Computed values

crystal & symmetry & case & theory & remark & substitution energy E$_{sub}$ [eV] \\
\hline
SnSi2Ge3 & P21 & Nb substituting for Sn, 1 in 4 & HSE06 & doubtful: it includes the strain energy of another functional's geometry & 2.48 \\
Ge$_3$SiC & C2/m & phosphorus substitutional on carbon, site fraction 1/6 & SOGGA11 & doubtful: it includes the strain energy of another functional's geometry & -1.95 \\